Task: estimate the HSE06 hybrid DFT result for triclinic Mo$_3$NiS$_4$ (P-1).
Answer: largest sphere-integrated Ni moment magnitude 1.07 μ_B

Task: estimate the r2SCAN meta-GGA result for monoclinic Gd$_2$O$_3$.
Answer: electron occupation of the 5d subshell per gadolinium atom 1.2, gadolinium 5d band centre (filled states only, valence band top at zero) -2.20 eV, electron occupation of the 4f subshell per gadolinium atom 7.1, gadolinium 4f band centre (filled states only, valence band top at zero) -2.10 eV, electron occupation of the 2p subshell per oxygen atom 4.9 and oxygen 2p band centre (filled states only, valence band top at zero) -1.64 eV

Q: What does HSE06 hybrid DFT give for PbC10N2H8Br2 (C2/m)?
A: The calculated minimum vertical gap between the valence and conduction bands is 3.16 eV, the calculated E$_g$^SOC is 2.97 eV and the calculated lowest direct bandgap including spin-orbit interaction is 3.10 eV.

Q: What does r2SCAN meta-GGA give for tetragonal Cu$_4$MgCa$_2$ (I4/mcm)?
A: The product of resistivity and electron mean free path along the least favourable axis is 24.5 ×10⁻¹⁶ Ω m².